DFT results

* Pd monomer on Cu(110): transition-state theory on PBEsol with r2SCAN+rVV10's prefactor (remark: the same calculation in r2SCAN+rVV10 missed its lab check on barriers; the prefactor is assumed, and may be tenfold off) atomic exchange rate per path, adatom with surface atom, at 25 °C 270000 s⁻¹, atomic exchange rate per path, adatom with surface atom, at 100 °C 6.5e+06 s⁻¹, atomic exchange rate per path, adatom with surface atom, at 250 °C 2.5e+08 s⁻¹, atomic exchange rate per path, adatom with surface atom, at 400 °C 1.8e+09 s⁻¹